Formula & Space group & System & Functional & Result \\
\hline
ordered Cd$_{0.5}$Hg$_{0.5}$Br$_{2}$ & C2/m & at the lattice parameters of CdHgCl$_{4}$ & PBE+D3(BJ) & lowest ω$_{opt}$(Γ) (< 0 if imaginary) 36.99 1/cm; mean high-frequency relative permittivity 5.336; n$_{avg}$ (long-wavelength limit, mean over directions) 2.310 \\
α-MnTe & P63/mmc & -3% biaxial strain in the (0001) plane & LDA & magnetic moment per atom 0.00 μB/atom \\
ordered Sn$_{0.5}$Si$_{4.5}$C & Cm & ε_[010] = -2%, uniaxial & PBEsol & density of states within about 0.4 eV of the Fermi energy 0.150 states/eV per atom; σ (uniaxial, tension positive) -2.753 GPa \\
Li2PNO2 & Cmc21 & +1% biaxial strain in the (010) plane & PBEsol & static dielectric constant 6.6 \\